Computed values

Task: estimate the r2SCAN result for the (40-1) surface of CoV2Se4 (C2/m) (ending in Co0.5Se0.5 (out of CoSe2) over half a plane of V, half a plane of Se, half a plane of Se, half a plane of V, Co0.5Se1.5 (out of CoSe2) and V).
Answer: work function 4.73 eV

Task: estimate the r2SCAN result for the (11-20) Ga2La6Ni surface (#189) (2 La termination above La).
Answer: work function 3.07 eV

Task: estimate the r2SCAN result for the (101) AlO4V2 surface (#141) (half a layer of V termination above Al).
Answer: work function 2.78 eV

Task: estimate the r2SCAN result for the (10-11) Fe6Si surface (#166) (half a layer of Fe termination above Fe and Si).
Answer: work function 4.02 eV

Q: What does r2SCAN+rVV10 give for the (101) In4Sb3Se surface (#121) (In termination above Sb and In)?
A: The work function is 3.97 eV.

Q: What does r2SCAN give for the (001) surface of Pd3S (Cmcm) (ending in Pd over Pd2S)?
A: The work function is 4.24 eV.

Q: What does r2SCAN give for the (10-10) Ga3Ni2 surface (#164) (Ga termination above NiGa)?
A: The work function is 4.31 eV.

Q: What does r2SCAN give for the (10-10) OSn2Ti6 surface (#164) (TiSn termination above 2 Ti)?
A: The work function is 4.17 eV.

Q: What does r2SCAN give for the (101) Al8Ni4Y surface (#139) (half a layer of Al termination above YNi2Al2)?
A: The work function is 4.03 eV.

Q: What does r2SCAN give for the (001) Cu2GeS2Te2Zn surface (#42) (half a layer of Cu termination above 2 Te)?
A: The work function is 4.07 eV.

Q: What does r2SCAN give for the (111) surface of half-Heusler MgAuSn (F-43m) (ending in Sn over Au)?
A: The work function is 4.39 eV.

Task: estimate the r2SCAN result for the (001) PtSnY2 surface (#11) (Y termination above Sn).
Answer: work function 2.79 eV

Task: estimate the r2SCAN result for the (001) PdSnY surface (#62) (Y termination above PdSn).
Answer: work function 3.20 eV

Task: estimate the r2SCAN result for the (100) PPt5Sn surface (#123) (Pt2Sn termination above Pt3P).
Answer: work function 4.49 eV

Task: estimate the r2SCAN result for the (111) Al16Ir7Ti6 surface (#225) (3 Al termination above Al).
Answer: work function 4.49 eV

Q: What does r2SCAN give for the (102) surface of Ta2NbMoB4 (Amm2) (ending in Nb over 2 B)?
A: The work function is 4.30 eV.